Simulation summary

With CHGNet 0.3.0 (machine-learned potential), we obtain for HfCsF3 (Pm-3m) a longitudinal speed of sound in a polycrystal of 3.675 km/s, a transverse speed of sound in a polycrystal of 1.885 km/s and an elastic Debye temperature of 239.1 K. With bond-order (force field), we obtain for ZnCdTe2 (P3m1) a volume of 30.7 Å³ per atom. With r2SCAN, we obtain for AlSc3Y2N6 (C2/m) a volume of 12.0 Å³ per atom. Calculations on Ti6CN5 (C2/m) with PBEsol yield a lattice constant a of 5.168 Å, a lattice constant b of 8.958 Å, a lattice constant c of 5.170 Å, a density of 5.435 g/cm³, a mean distance to the nearest neighbour of 2.094 Å and a β of the conventional cell of 109.5 °. Calculations on HfSn3O8 (P-4m2) with PBEsol yield a theoretical smallest direct gap of 1.432 eV. With PBE0@PBE, we obtain for K4HI3 (P4/mmm) a theoretical band gap of 4.94 eV. With RPBE, we obtain for AlPtMo6 (Pm-3) (remark: doubtful: it includes the strain energy of another functional's geometry) an energy of formation of -0.18 eV per atom. Calculations on wurtzite SiGe (P63mc) with WC (remark: doubtful) yield a mean electron mass of 0.27 electron masses.